{"formula": "OH-terminated m-ZrO2(-111) (4.5 bridging OH nm⁻²)", "case": "surface O atom (bonded to H and 2 Zr, and to Hf of the adsorbate; 0.2 Å below the adsorbate-free surface's top heavy atom) beside the adsorbed product of the step O-H* + O-HfCl3* → (O)2HfCl2* + HCl (earlier: HfCl4 binds at O-H and loses Cl as HCl), adsorbed at an areal density of 0.75/nm²", "xc": "r2SCAN on r2SCAN+rVV10 geometries", "remark": "the product may have lower forms", "Q_Bader of O (ground state) [e]": -1.31, "QTAIM charge of O in the presence of the core hole, including the hole's charge [e]": -0.88}
{"formula": "additional Cl atom in a-Ru37Ta37N26", "case": "in one cell, at the highest saddle of the easiest endless path, with nearby atoms Ru 2.23, Ru 2.26, Ta 2.37, Ta 2.40, Ru 2.48, Ta 2.90 Å away", "xc": "r²SCAN", "remark": "a learned potential made the glass; no mode is imaginary here, as the unstable one also moves the host", "ω_min of the three Cl vibrational modes in the frozen-host approximation [1/cm]": 264, "Cl vibrational frequency (host atoms fixed, middle of three modes) [1/cm]": 311, "frequency of the highest of three localized Cl vibrations with the host held fixed [1/cm]": 403}
{"formula": "a single Mn adatom on Ir(110)", "xc": "GGA-PBEsol", "nearest-neighbor Ir distance at the lowest-energy site [Å]": 2.47, "adatom z coordinate at its ground-state site, with the clean surface's topmost atom at z = 0 [Å]": 1.23, "Bader charge at the preferred adsorption site [e]": 0.71, "absolute Hirshfeld spin moment of the adatom at its most stable site [μ_B]": 3.75}
{"formula": "TaC", "sg": "Fm-3m", "case": "stretched along [111], otherwise unconstrained", "xc": "r²SCAN", "remark": "past the first instability in r2SCAN", "elastic strain energy per atom under a tensile strain of 27.5% [meV/atom]": 935.3, "elastic strain energy per atom under a tensile strain of 30% [meV/atom]": 1073.3, "elastic strain energy per atom under a tensile strain of 32.5% [meV/atom]": 1210.3, "elastic strain energy per atom under a tensile strain of 35% [meV/atom]": 1344.9, "elastic strain energy per atom under a tensile strain of 37.5% [meV/atom]": 1476.7, "elastic strain energy per atom under a tensile strain of 40% [meV/atom]": 1604.9}
{"formula": "Si/Ce co-substituted ZrO2 (monoclinic, P21/c) with cation fractions of 3.12% and 3.12%, respectively", "case": "fully relaxed, single Zr30SiCeO64 SQS", "xc": "GGA-PBEsol", "remark": "not checked against measurements", "energy above the polar orthorhombic phase (Pca2_1) [meV per formula unit]": -43.0}
{"formula": "one S atom on free-standing monolayer 1H-WSe2 lacking two Se atoms, one from each face and as near each other as possible", "case": "permeation TS", "xc": "r2SCAN+rVV10", "remark": "bonds of the sheet break open", "distance from the centre plane of the sheet [Å]": 0.00, "q_Bader(S) [e]": -0.90, "m_S within the PAW augmentation sphere [μ_B]": 0.10, "minimum S(guest)–W(sheet) distance [Å]": 2.25, "maximum atomic displacement Δr_max within the membrane [Å]": 0.64, "ΔE_def of the membrane [eV]": 3.81}
{"formula": "acid hydrolysis of the Al–P bond in the AlP cluster model Al(OH)2(H2O)-PH2 by aqueous H3O⁺", "case": "hydrolysis reaction, 3 additional explicit waters, etchant concentration 1 mol/L", "xc": "DLPNO-CCSD(T)/CBS//B3LYP-D4 plus ωB97M-V/SMD solvation", "remark": "this method missed its lab check; the metal has fewer neighbors than in many solids, so may react far more easily than its film; the metal may hold too few waters; ωB97M-V's barriers on metals are below measured ones", "Gibbs free energy barrier at 25 °C (largest rise from the reactants or any preceding minimum) [kJ/mol]": 40.4, "lg(k/s⁻¹) per bond from Eyring theory at 25 °C and c(etchant) = 1 mol/L": 5.7}
{"formula": "non-crystalline SnO2", "case": "reaction Sn-O + HBr → Sn-Br + H-O of one molecule with one Sn-O bond, one scissile bond of 2.23 Å selected for a low-lying transition state, with 6 O around the target Sn and 3 Sn around the leaving O, whose other bonds are at 99° and 147° to it", "xc": "PBE0-D3(BJ) on r2SCAN+rVV10 geometries", "remark": "a learned potential made the glass", "theoretical E_g (Γ point, unreacted cell without the molecule) [eV]": 3.02}
{"formula": "aqueous conversion of [Sc(H3SiO4)(OH)(H2O)4]⁺ (octahedral, singlet, ligand bound by 1 O, protonated at O ×3) to [Sc(H3SiO4)(OH)(H2O)6]⁺ (dodecahedral, singlet, ligand bound by 1 O, protonated at O ×3)", "case": "balanced by liquid water; ligand, in any protonation state: silicate", "xc": "PBE0-D3(BJ)/SMD//B3LYP-D4 with no outer waters", "remark": "not checked against measurements; a structure keeps a stray imaginary mode", "ΔG°(25 °C) [kJ/mol]": 50.2}
{"formula": "step H2* + I* → HI* + H* on Al/Sc-terminated Al3Sc(111) at a pre-existing I coverage of 6.0 per nm²", "case": "in-plane cell area 1.16 nm²", "xc": "rev-vdW-DF2", "remark": "the barrier may be too high, as the path starts above the reactants' lowest state", "breaking H–H bond length in the transition state [Å]": 0.99, "d_TS(H-I), forming bond [Å]": 1.93, "magnitude of the imaginary vibrational wavenumber at the saddle point, slab kept rigid [1/cm]": 60, "net atomic Bader charges summed over the adsorbate in the transition state [e]": -0.72, "E_ZPE(TS) − E_ZPE(IS) [eV]": 0.00}
{"formula": "In-Ga-Zn oxide (amorphous, 1:4:1 metal atomic ratio)", "case": "Zn atom (bonded to 4 O; 3.68 Å from the defect) at interstitial H (charge +1; as a hydroxyl; nearest metals Ga at 2.4 Å, Ga at 2.4 Å, Zn at 2.4 Å, Ga at 2.8 Å and Zn at 3.1 Å)", "xc": "LAK on r2SCAN geometries", "remark": "such values missed their lab check; a learned potential made the glass", "nuclear quadrupole coupling constant C_Q of ⁶⁷Zn [MHz]": 28.9}
{"formula": "reaction Ru(dmbd)(CO)3* → Ru(dmbd)(CO)2* + CO* on Al-terminated RuAl(100) precovered with 1.2 dmbd per nm²", "case": "1.61 nm² cell, dmbd: 2,3-dimethylbutadiene", "xc": "r2SCAN+rVV10//rev-vdW-DF2", "remark": "the same calculation in rev-vdW-DF2 missed its lab check on clean surfaces' barriers; the barrier may be far too high, as the path may not begin at the reactant's lowest pose; the saddle has no imaginary mode on a rigid slab; any barrier to entering the layer is left out", "E_TS relative to the gas-phase reactant [eV]": -0.35}
{"formula": "Ru interstitial in a-TiSi2O6", "case": "defect charge 0, energetically preferred site of each cell, arithmetic mean over cells", "xc": "r2SCAN+rVV10 on r2SCAN geometries", "remark": "not checked against measurements; a learned potential made the glass", "dissolution energy relative to bulk Ru [eV]": 3.36, "incorporation energy relative to an isolated Ru atom [eV]": -3.31}
{"formula": "gaseous RhCl", "case": "name: rhodium monochloride", "xc": "binary-encounter-Bethe (BEB) theory on G0W0 levels//ωB97X-D3(BJ)", "remark": "not checked against measurements", "maximum total electron-impact ionization cross section [Å²]": 10.6, "E(σ_max) for electron-impact ionization [eV]": 70}
{"formula": "reaction MoH2Cp2* → MoH2(cyclo[CCHCHCHCH])(Cp)* + H* on Si-terminated tetragonal MoSi2(112) precovered with 6.1 Cl per nm²", "case": "in-plane cell area 1.65 nm²", "xc": "rev-vdW-DF2", "remark": "this method missed its lab check on clean surfaces' barriers; the surface itself rearranges; the layer rearranges into a higher form than its reference, and a lower one may exist; the search may have missed a lower arrangement of the layer; may include a further rebuilding of the surface", "E_TS relative to the gas-phase reactant [eV]": 0.94}
{"formula": "monoclinic HfO2", "sg": "P2_1/c", "case": "Ba_Hf–Li_i center, charge 0, spin 1/2, about C1 symmetry, nucleus: O with 1 Li at 1.96 Å, 2 Hf at 2.00 to 2.09 Å, 1 O at 2.06 Å and 1 Ba at 2.51 Å, 2.06 Å from the atom with the most spin", "xc": "r2SCAN on HSE06 geometries", "remark": "this charge is never the stable one; in a test radical the isotropic part was over 25% off the all-electron value", "¹⁷O isotropic hyperfine coupling constant [MHz]": -83.2, "anisotropic part b of the ¹⁷O hyperfine interaction (A∥ = a_iso + 2b) [MHz]": -60.7}
{"formula": "gaseous HfOCl2", "case": "name: dichlorooxohafnium", "xc": "G0W0@ωB97X-D3(BJ)//ωB97X-D3(BJ)", "remark": "not checked against measurements", "binding energy of the occupied level numbered 1 from the HOMO, degenerate sets counted once [eV]": 11.3, "binding energy of the occupied level numbered 2 from the HOMO, degenerate sets counted once [eV]": 11.5, "binding energy of the occupied level numbered 3 from the HOMO, degenerate sets counted once [eV]": 11.9, "binding energy of the occupied level numbered 4 from the HOMO, degenerate sets counted once [eV]": 12.3, "binding energy of the occupied level numbered 5 from the HOMO, degenerate sets counted once [eV]": 12.5, "binding energy of the occupied level numbered 6 from the HOMO, degenerate sets counted once [eV]": 12.6}
{"formula": "a Si dangling bond (backed by two Si and one O) with added F near the interface of Hf0.5Zr0.5O2/SiO2 on Si(001)", "case": "0.5 Å into the Si from interface 4, the lower (001) face of Si against SiO2", "xc": "r²SCAN", "remark": "one site in one model; shallow levels aren't counted; a lower structure may be missing", "Fermi-level-independent charge state within the band gap of Si [e]": 0.00}
{"formula": "wurtzite-structure GaN containing 12.5 at.% magnesium and 4.17 at.% tungsten relative to total cations", "case": "fully relaxed, single Ga40Mg6W2N48 SQS", "xc": "r²SCAN", "remark": "the same calculation in r2SCAN+rVV10 missed its lab check", "ε∞ (E ⊥ c)": 5.55, "ion-clamped dielectric constant parallel to c": 5.82}
{"formula": "anatase TiO2 (101) (bulk I41/amd, free-standing slab, 4 cation layers)", "case": "2×1 lateral cell, per face 1 × 3 O taken out and 1 × 2 N put in their place, per 39 Å² cell", "xc": "HSE06 on r2SCAN+rVV10 geometries", "remark": "not checked against measurements; the k-mesh can miss a band edge", "ionisation potential averaged over the two faces [eV]": 6.85, "electron affinity averaged over both surfaces [eV]": 3.51, "theoretical band gap E_g (counting any surface states) [eV]": 3.34}
{"formula": "non-crystalline In-Zn oxide of metal composition In:Zn = 2:1", "case": "Zn atom (neighbours O at 1.89, 2.00, 2.23 and 2.30 Å; H at 1.74 Å; nearest metal In at 3.11 Å; 1.74 Å from the defect) at an O vacancy holding one H (charge +1; as H on metal; the missing O was bonded to 4 In and 1 Zn; nearest metals Zn at 2.1 Å, In at 2.3 Å, In at 2.3 Å, In at 2.5 Å and In at 2.7 Å)", "xc": "LAK ΔSCF on r2SCAN geometries", "remark": "not checked against measurements; a learned potential made the glass; without the cell's charged background, about 0.2 eV higher per unit of positive charge", "Zn 2p core-level binding energy shift relative to the Zn average in the defect-free film [eV]": 0.29}
{"formula": "WOF4/CO thermal ALD process for W on W(110)", "case": "doses: 10 Pa for 2 s then 100 Pa for 10 s, with 5 s purges", "xc": "a mean-field microkinetic model on r2SCAN+rVV10//rev-vdW-DF2 (worse than guessing on published processes)", "remark": "this model missed its lab check; saturation is unsure, as dense layers rebuild the surface; no growth of W, with solid C favoured; that may be false, as this functional puts deposition too far uphill", "net per-cycle W growth at 300 °C [atoms/nm²]": 0.00, "net per-cycle W growth at 400 °C [atoms/nm²]": 0.00}
{"formula": "O loss from MoO2(acac)2* to give MoO(acac)2*, with O left adsorbed, on Mo(110) already covered by 14.3 adsorbed Zn per nm²", "case": "1.75 nm² cell, acac: acetylacetonate", "xc": "RPBE//rev-vdW-DF2", "E_TS relative to the gas-phase reactant [eV]": 2.26}
{"formula": "LaF3(0001) surface", "case": "ligand transfer F* + ZrCl4 → Cl* + ZrFCl3, which hands Cl to a top La atom (originally bonded to 9 F), surface area of 1.33 nm² per cell", "xc": "r2SCAN+rVV10", "remark": "not checked against measurements", "adsorption energy before reaction (negative if bound) [eV]": -2.12, "reaction energy from the separated reactants to the separated products [eV]": -0.35, "ΔE_rxn (separated reactants → adsorbed products, before desorption) [eV]": -2.09, "energy to desorb the gaseous product [eV]": 1.75}
{"formula": "formation of MoO(HCOO)(OH)Cl2 from MoO2Cl2 and HCOOH via gas-phase addition", "xc": "PBE0-D3(BJ)//ωB97X-D3(BJ)", "remark": "not checked against measurements", "reaction enthalpy ΔH_r (298 K) [kJ/mol]": 3.6}
{"formula": "[Cd(C6H5O7)(OH)(H2O)]²⁻ anion in water", "case": "roughly trigonal bipyramidal, singlet, ligand bound by 1 alcohol OH and 2 carboxyl O, protonated at coordinated alcohol O; ligand, in any protonation state: citrate", "xc": "ωB97M-V/SMD//B3LYP-D4 with no outer waters", "Cd partial atomic charge (IAO) [e]": 1.55, "IAO charge on the citrate ligand [e]": -2.76, "q_IAO(OH ligand) [e]": -0.80, "aqua ligand charge (IAO) [e]": 0.01, "partial charge on the most positive H atom from intrinsic atomic orbital analysis [e]": 0.421}
{"formula": "α-cristobalite SiO2(101) surface with 4.9 single silanol groups per nm²", "case": "band of the antisymmetric C-H stretch of CH3 bonded to C (6 modes per cell) at the reacting site after the step O-HfCl3* + tBuOH → O-HfCl2(OtBu)* + HCl (earlier: HfCl4 binds at O-H and loses Cl as HCl), in-plane cell area of 1.6 nm²", "xc": "r2SCAN+rVV10", "remark": "the product may have lower forms", "mean internuclear distance r of the bonds taking part in the stretch [Å]": 1.094, "Cartesian spring constant between the bonded atoms along the internuclear axis [eV/Å²]": 29.8}
{"formula": "SiGeSeTe in SnS-type monolayer form, Si and Te up, Ge and Se down", "case": "zigzag-polarized form, at the polar phase's lattice", "xc": "r²SCAN", "remark": "not checked against measurements; the gap closes away from the polar form, so it's sensitive to the k-mesh", "energy difference ΔE relative to the polar phase [meV per 4-atom cell]": 300.78}
{"formula": "bilayer of GaSe-type Ga2SSe (S-Ga-Ga-Se from the bottom) on H-MoTe2 in AbA BccB stacking", "case": "stacking listed bottom to top, anions in uppercase, layers strained to a common in-plane lattice constant", "xc": "LDA", "remark": "not checked against measurements", "vdW gap d_vdW (atomic plane to atomic plane) [Å]": 3.124, "dipole potential step (upper vacuum relative to lower vacuum) [mV]": 170.9, "interlayer shear mode frequency in the rigid-layer approximation [1/cm]": 18.0, "rigid-layer LBM frequency [1/cm]": 26.7}
{"formula": "non-crystalline In-Zn oxide of metal composition In:Zn = 5:1", "case": "O atom (neighbours In at 2.14 Å (which has 6 O), In at 2.16 Å (5 O), In at 2.16 Å (6 O), In at 2.32 Å (6 O)), defect-free, melt-quenched sample 1, broadened by 1 eV, energy scale aligned to the experimental peak of ZnO", "xc": "r2SCAN with half a core hole", "remark": "such values missed their lab check; a learned potential made the glass", "O K-edge onset energy (σ = 0.25 Mb) [eV]": 531.32, "centre of gravity of the oxygen K-edge X-ray absorption spectrum over 528–548 eV [eV]": 538.39, "photon energy of the 1st of 3 absorption maxima at the oxygen K edge [eV]": 533.3, "O K-edge absorption peak energy (2nd of 3 peaks) [eV]": 536.6, "O K-edge photoabsorption peak location (no. 3 of 3) [eV]": 540.2}
{"formula": "single H₂O (molecular or dissociated into 2 OH) in a-GaZnO (Ga:Zn = 2:1)", "case": "sites beside voids, averaged", "xc": "HSE06 (relaxed in HSE06)", "remark": "a learned potential made the glass; not checked against measurements, and a related check on crystals missed", "total energy of the two-hydroxyl configuration minus that of the molecular configuration [eV]": -0.23}
{"formula": "O vacancy near the interface of Al2O3/SiO2 on Si(001)", "case": "1.4 Å into amorphous SiO2 from interface 4, the lower (001) face of Si against SiO2, site bonded to 2 Si", "xc": "HSE", "remark": "one site in one model; one charge is only metastable; this method missed its lab check", "thermodynamic transition level ε(0/-1) relative to the Si valence band maximum [eV]": 1.51, "E_c − E(0/-1), Si [eV]": -0.39, "thermodynamic transition level ε(0/-1) relative to the valence band maximum of amorphous Al2O3 [eV]": 4.68, "E_CBM(a-Al2O3) − ε(0/-1) [eV]": 0.76, "thermodynamic transition level ε(0/-1) relative to the valence band maximum of amorphous SiO2 [eV]": 5.17, "E_CBM(a-SiO2) − ε(0/-1) [eV]": 2.30}